First-principles data

According to r2SCAN+rVV10//rev-vdW-DF2, COOH adsorbed on Co/Si-terminated CoSi(100) (remark: the same calculation in rev-vdW-DF2 missed its lab check; the slab's lower magnetic state isn't used) has a formation energy relative to H2O(g), CH4(g) and H2(g) of 1.06 eV. According to r2SCAN + transition-state theory with r2SCAN vibrations, trigonal Pt2Al3 [P-3m1] (at stoichiometry) (remark: this method missed its lab check on diffusion in compounds; a lower path may exist) has an Arrhenius activation energy of the c-axis mass-transport diffusion coefficient of complete formula units (not a tracer coefficient) at 300 °C of 4.72 eV, a lg(D_∥c/(cm²/s)) for net, non-tracer transport of complete formula units, T = 100 °C of -62.8, a lg(D_∥c/(cm²/s)) for net, non-tracer transport of complete formula units, T = 300 °C of -40.6, a lg(D_∥c/(cm²/s)) for net, non-tracer transport of complete formula units, T = 400 °C of -34.4, a frequency factor D_0 for net mass transport of complete formula units along [001], not tracer diffusion of 8 cm²/s and a ΔV* of the net-transport diffusivity of whole formula units (not tracer), along c of 0.92 atomic volumes. According to r2SCAN+rVV10//rev-vdW-DF2, RuCl2 on the Al-terminated (100) surface of RuAl (remark: the same calculation in rev-vdW-DF2 missed its lab check) has a reaction energy of formation from solid ruthenium, gaseous HCl and gaseous H2 of -1.82 eV. According to B2GP-PLYP-D3(BJ)//ωB97X-D3(BJ), the gas-phase electron-impact dissociative ionization Ru(O2CH) + e⁻ → O2CH⁺ (rearranged) + Ru + 2e⁻ (remark: not checked against measurements; an atom's spin-orbit lowering may be too small) has a minimum energy thermochemically required for the reaction at 0 K of 11.24 eV. According to r²SCAN, an In atom (bonded to 6 O; 3.69 Å from the defect) at an O vacancy (charge +2; the missing O was bonded to 1 In, 1 Ga and 1 Zn; nearest metals Zn at 2.0 Å, Ga at 2.5 Å, In at 2.5 Å, Zn at 3.2 Å and Ga at 3.6 Å) in amorphous phase of In-Ga-Zn-O with 4:2:3 cation stoichiometry (remark: not checked against measurements; a learned potential made the glass; without the cell's charged background, about 0.2 eV higher per unit of positive charge; with the core hole its sign may differ) has an In 1s binding energy shift in the initial-state approximation, relative to the In mean in the pristine film of 0.39 eV and a defect-induced initial-state shift in the In 1s binding energy of the same atom of 0.13 eV. According to LDA, the tetragonal (P42/nmc) phase of HfO2 doped with Sr on 6.25% of cation sites, with 3.12% of the O sites vacant for charge compensation (in-plane cell vectors of the polar phase's (001) plane scaled by 0% biaxial strain, own orientation of lowest energy, one special quasi-random Hf30Sr2O62 cell) (remark: not checked against measurements; the tetragonal cell is distorted, and is tetragonal only on average) has a pseudocubic lattice parameter, shortest axis of 4.981 angstrom, a b_pc (a_pc ≤ b_pc ≤ c_pc) of 5.048 angstrom and a longest pseudocubic lattice parameter of 5.206 angstrom. According to r2SCAN+rVV10//rev-vdW-DF2, I atom transfer from adsorbed SiCl3I to the Si-terminated NiSi2(111) surface, leaving SiCl3* (remark: the same calculation in rev-vdW-DF2 missed its lab check) has a forward activation barrier from the adsorbed reactant of 0.54 eV and an energy of the activated complex relative to the reactant in the gas phase of 0.03 eV. At the PBEsol on HSE06 geometries level, a defect pair of substitutional Al on the Si site and substitutional As on the Si site in quartz (silicon dioxide) [P3_221] (charge +1, spin 1/2, about C1 symmetry, nucleus: As with 4 O at 1.65 to 1.68 Å, part of the defect, 4.05 Å from the atom with the most spin) (remark: HSE06, which gave the structure, may spread the hole too far) shows an arsenic-75 quadrupolar coupling constant C_Q of -32.3 MHz and a local spin population from Voronoi analysis of 0.000 electrons. At the rev-vdW-DF2 level, a single W adatom on H-terminated Si(111) (one H per surface Si atom) (incl. any reaction with the surface) (remark: the same calculation in r2SCAN+rVV10 missed its lab check; it reacts with the surface, and a lower structure may well be missing) shows a binding energy relative to the free atom (positive = bound) of 5.28 eV. According to transition-state theory on CCSD(T)//PBE0-D3(BJ), the gas-phase reaction GeH3(iBu) → GeH2 + isobutane (remark: not checked against measurements) has a log10 of the high-pressure-limit rate constant in s⁻¹ at 200 °C of -13.2, a log10 of the high-pressure-limit rate constant in s⁻¹ at 300 °C of -8.5 and a log10 of the high-pressure-limit rate constant in s⁻¹ at 400 °C of -5.2. At the scalar-relativistic Hartree-Fock level, an isolated pair of neutral In and Te atoms (lowest electronic state found, head-on collision, by centre-of-mass energy) (remark: not checked against measurements) shows a minimum interatomic separation R_min in a collision at 1 eV of 2.130 angstrom, a minimum interatomic separation R_min in a collision at 3 eV of 2.011 angstrom, a minimum interatomic separation R_min in a collision at 10 eV of 1.796 angstrom, a minimum interatomic separation R_min in a collision at 30 eV of 1.542 angstrom, a minimum interatomic separation R_min in a collision at 100 eV of 1.250 angstrom and a minimum interatomic separation R_min in a collision at 300 eV of 1.001 angstrom. At the HSE06 + Boltzmann transport with a constant mean free path level, cubic ZrB12 (zirconium dodecaboride) [Fm-3m] (relaxed using the r2SCAN functional) (remark: not checked against measurements) shows a transverse Lorentz-force magnetoresistance Δρ/ρ (mean over three axes, B × MFP = 100 T nm) of 0.26 %, a transverse Lorentz-force magnetoresistance Δρ/ρ (mean over three axes, B × MFP = 1000 T nm) of 12 %, an orbital contribution to the longitudinal magnetoresistance at Bλ = 100 T nm, averaged over x, y and z of 0.13 % and an orbital contribution to the longitudinal magnetoresistance at Bλ = 1000 T nm, averaged over x, y and z of 5.5 %. At the transition-state theory on optB88-vdW//r2SCAN+rVV10 level, the reaction [C2H5O]* + HfCl4 → Cl* + [C2H5O]HfCl3 at a full inhibitor layer of ethanol (bound by EtOH + OH* → C2H5O* + H2O; 5.9 per nm²), less one molecule per cell, on OH-terminated amorphous HfO2 (6.7 OH nm⁻²) (1.19 nm² surface unit cell, gas-phase pressure of 10 Pa) (remark: not checked against measurements; in the adsorbed product the ligand only bridges to the surface; one patch of a glass that a learned potential made; the separated products may be too high; with estimated vibrations) shows an E_a for desorption of the gaseous product (Arrhenius, 250 °C) of 1.12 eV and a log10 k in s⁻¹ for the product desorption step at 250 °C of 9.2. According to HSE, an N DB with three Ga back bonds near the Al₂O₃/(0001) GaN interface (1.2 Å inside GaN from interface 2, Al₂O₃/GaN on the (0001̄) N face) (remark: one site in one model; shallow levels aren't counted) has a stable charge state q at E_F = E_V (GaN) of 0.00 e and a stable defect charge state at E_F = E_C of GaN of -1 e. According to ωB97X-D3(BJ), gaseous SiFCl2I⁺ (doublet, cation of: dichlorofluoroiodosilane) has a stockholder (Hirshfeld) charge on Si of 0.47 e, a stockholder (Hirshfeld) charge on F of -0.14 e, a lowest Hirshfeld partial charge on any Cl atom of 0.04 e, a most positive stockholder (Hirshfeld) charge of any Cl atom of 0.05 e, a stockholder (Hirshfeld) charge on I of 0.57 e and a Hirshfeld spin population ρ_spin(Si) of 0.02. According to r²SCAN, substitutional W on the Zr site in monoclinic zirconium dioxide [P2_1/c] (lowest-energy structure taken separately for each charge) (remark: the supercell may bias an open shell's anisotropy; not checked against measurements) has a slope of the defect formation energy versus biaxial strain in the (001) plane (tensile positive) for charge state 0 of 49 meV/% and a formation energy change per unit tensile strain under [100] uniaxial stress, defect charge 0 of 8 meV/%.